Simulation summary

r2SCAN+rVV10 run on trigonal Th₂CsAs₃ (P3̄m1) finished: volume = 32.6 Å³/atom